DFT results

substitutional Pd at the W site 5.1 Å below the Si-terminated (112) surface of tetragonal WSi2 | rev-vdW-DF2 | height of Pd above the clean surface's top atoms -5.10 Å | displacement of Pd from the lattice site 0.02 Å | distance from Pd to the nearest Si 2.63 Å | Bader charge of Pd -0.59 e | largest displacement of a host atom 0.13 Å
Pd substituting for one Si atom at a depth of 2.7 Å in Si-terminated IrSi(011), axis convention b < a < c | rev-vdW-DF2 | height of Pd above the clean surface's top atoms -2.40 Å | displacement of Pd from the lattice site 0.26 Å | distance from Pd to the nearest Ir 2.60 Å | distance from Pd to the nearest Si 2.61 Å | Bader charge of Pd -0.12 e | largest displacement of a host atom 0.54 Å